amorphous InGaZnO$_{4}$ generated with a cooling rate of 270 K/ps, O atom (bonded to 1 Ga and 2 Zn; 3.28 Å from the defect) at an O vacancy holding one H (charge -1; as H on metal; the missing O was bonded to 1 In and 3 Zn; nearest metals In at 1.6 Å, In at 1.8 Å, Zn at 2.0 Å, Zn at 3.6 Å and In at 3.9 Å) by LAK on r2SCAN geometries (remark: such values missed their lab check; a learned potential made the glass; metals trap two of the electrons, and in HSE06 such forms are almost never as stable as charge +1; includes a lasting rearrangement of the glass) → ¹⁷O C_Q 4.12 MHz